{"compound": "free-standing (110) slab of tetragonal (P42/nmc) HfO2 with 6 cation layers", "system": "indices w.r.t. 3.6×3.6×5.2 Å cell, O swapped for 2 F on both sides, 1× per side per 26 Å²", "method": "r²SCAN on r²SCAN+rVV10 geometries", "remark": "not checked against measurements", "energy of the crystal that it was cut from relative to the bulk monoclinic (P21/c) phase [meV per cation]": 147.5}
{"compound": "free-standing (110) slab of tetragonal (P42/nmc) Hf0.5Zr0.5O2 with 5 cation layers", "system": "hkl relative to a 3.6 Å × 3.6 Å × 5.2 Å cell, alternating Hf and Zr cation planes, unpassivated", "method": "r²SCAN+rVV10", "remark": "not checked against measurements", "energy of the crystal that it was cut from relative to the bulk monoclinic (P21/c) phase [meV per cation]": 94.9}
{"compound": "polar o-phase (Pca21) ZrO2 (011) film with 8 layers of metal ions and vacuum on both sides", "system": "polar axis along c, 1 H2O adsorbed on each surface per 38 Å² cell", "method": "r²SCAN on r²SCAN+rVV10 geometries", "remark": "not checked against measurements", "energy of the crystal that it was cut from relative to the bulk monoclinic (P21/c) phase [meV per cation]": 50.0}